Within vdW-DF2, NO on unpassivated, bare Pd(111) (coverage 0.95 × 10¹⁴ cm⁻², molecular state) is found to have a shortest bond from adsorbate N to surface Pd of 2.08 Å.